DFT (r2SCAN) predicts that Sr2PtP3 (Fmmm) has a Pt 5d PDOS per atom integrated over occupied states of 9.1, a normalized first moment of the occupied Pt 5d projected density of states about EF of -3.84 eV, a P 3p PDOS per atom integrated over occupied states of 4.0 and a normalized first moment of the occupied P 3p projected density of states about EF of -3.60 eV. r2SCAN+rVV10 predicts that AlSCl (C2/m) has a hole effective mass mh* at 23° to the [101] axis of 0.92 m0, an effective mass of holes in the b direction of 2.1 m0 and a hole effective mass mh* at 20° to the [10−1] axis of 4.5 m0.